DFT results

hexagonal CdO (P63mc) by r2SCAN meta-GGA → hole mass (in the ab plane) 1.8 m_e, hole mass (along c) 2.6 m_e
monoclinic Sr2Ac3PaN6 (C2/m) by r2SCAN meta-GGA → hole mass (along [101]) 0.80 m_e, hole mass (along b) 1.1 m_e, hole mass (along [10−1]) 2.2 m_e